{"formula": "calcite-type VBO3", "sg": "R-3c", "case": "-1% biaxial strain in the (0001) plane", "xc": "MACE-MPA-0 (machine-learned potential)", "elastic strain energy [meV per atom]": 2.531, "avg. in-plane stress (+ = tension) [GPa]": -4.362}
{"formula": "B₂NP", "sg": "#115", "case": "-0.8% biaxial strain in the (001) plane", "xc": "DFT-PBEsol", "minimum optical phonon frequency ω_min at the Γ point (imaginary modes negative) [cm⁻¹]": 402.1}